Calculated properties

compound, system, method, remark, ΔE_rxn (species adsorbed separately) [eV]
the reaction SiF3CH3* → CH3* + SiF3* on Si-terminated ZrSi2(021) (axes c < a < b), -, optB88-vdW//rev-vdW-DF2, not checked against measurements, -0.85
the reaction Me-amd* → CH3CNCH3* + CH3N* on Al-terminated NiAl(100), "Me-amd: N,N'-dimethylacetamidinate", r2SCAN+rVV10//rev-vdW-DF2, not checked against measurements, -0.20